formula & system & theory & remark & In–P distance to the 4 nearest P neighbors [Å] & In–P bond-stretching force constant (4 nearest P neighbours) [eV/Å²] \\
\hline
zinc-blende InP & - & r2SCAN meta-GGA & - & 2.58 & 5.6 \\
zinc-blende BP & In incorporated on the B sublattice, neutral charge state & DFT (PBEsol) & from a small supercell, whose images affect the defect strongly & 2.31 & 14.0 \\